Simulation summary

RhPSe (Pca21); r2SCAN+rVV10; ΔHf: -0.77 eV atom⁻¹
tantalum silicide Ta2Si (No. 140); DFT-r2SCAN; ΔHf: -0.61 eV atom⁻¹ [measured: formation enthalpy -29.3 kcal/mol (298 K)]
PtAu7In2 intermetallic (No. 65), no spin; DFT-r2SCAN; ΔHf: -0.14 eV atom⁻¹
Zr2TiAg2 (I4/mmm); DFT-r2SCAN; ΔHf: -0.04 eV atom⁻¹